Computed values

With r2SCAN, we obtain for Ti5Sn2N3 (R-3m, No. 166) a shear modulus of 87 GPa and a Young's modulus of 223 GPa.
With r2SCAN, we obtain for YSbSe3 (P21/m) a shear modulus of 12 GPa and a Young's modulus of 31 GPa.
Calculations on Ta16SiC8As7 (P-6m2, No. 187) with r2SCAN yield a shear modulus of 140 GPa and a Young's modulus of 349 GPa.
Calculations on NiV2O6 (C2/c) with r2SCAN+U+rVV10 yield a shear modulus of 36 GPa and a Young's modulus of 93 GPa.